{"formula": "SbSeI", "sg": "P6₃mc, No. 186", "xc": "MACE-MPA-0+D3(BJ) (machine-learned potential)", "lowest optical-branch frequency at the BZ center (negative for an imaginary mode) [cm^-1]": 19.04}
{"formula": "ordered Mg₀.₅Cd₀.₅S", "sg": "Amm2, No. 38", "xc": "DFT-PBEsol", "effective mass of electrons [m₀]": 0.22}
{"formula": "Cs₂SrSnGeTe₄", "sg": "Cm, No. 8", "xc": "SevenNet-0 (machine-learned potential)", "volume per atom [Å³ per atom]": 42}
{"formula": "CdI2-type SnSe₂", "case": "+1.5% biaxial strain in the (10-10) plane, other dimensions held", "xc": "r2SCAN+D3(BJ)", "hole eff. mass (directional harmonic avg.) [m₀]": 1.129, "strain energy [meV/atom]": 2.711, "average of the two in-plane principal stresses (tension taken as positive) [GPa]": 1.115}